* Ag8Cd3MnSn4Te12SeS3 (space group Pm): r2SCAN+rVV10 volume 30.7 Å³/atom